Computed values

Formula	Symmetry	Case	Method	Remark	Result
Ge$_2$Si	P3m1, no. 156	Ga replacing Si (Ga$_{Si}$) (site 3 of 4), with 8.33% gallium	DFT-PBEsol	-	length of lattice vector a 3.969 Å; unit-cell edge length c 19.37 Å; mean dopant–neighbour distance over the 4 closest atoms 2.438 Å; volumetric strain based on volume per atom 0.374 %
ordered In$_{0.4}$Ga$_{0.2}$Al$_{0.4}$As	R3m, no. 160	(11-20) surface plane, 6.2 Å slab	DFT-r2SCAN	-	CBM depth below vacuum 4.67 eV
InYN$_2$	R-3m, no. 166	(11-20) surface plane, 6.9 Å slab	HSE06@PBE	-	CBM depth below vacuum 3.43 eV
ordered ScSbSeS$_{0.5}$Te$_{1.5}$	-	ultrathin sheet	DFT-PBEsol	doubtful	valence band maximum below the vacuum level 5.42 eV
Ti$_5$C$_2$N$_3$	I4/mmm, no. 139	-	DFT-r2SCAN	-	DOS within ~0.4 eV of E$_F$ 0.321 states/eV per atom
Ca$_6$AsNSb$_2$	Fm-3m, no. 225	-	DFT-r2SCAN	-	E$_{form}$ -1.21 eV atom⁻¹
GeSi$_2$	P1, no. 1	Sn replacing Si (Sn$_{Si}$) (site 2 of 8), site fraction 1/16	DFT-PBE	-	length of lattice vector a 3.955 Å; b-axis lattice constant 6.526 Å; unit-cell edge length c 10.45 Å; mean dopant–neighbour distance over the 4 closest atoms 2.564 Å; volumetric strain based on volume per atom 2.630 %
Ga$_2$PtFe	P4/mmm, no. 123	-	DFT-PBEsol	-	bulk modulus 205 GPa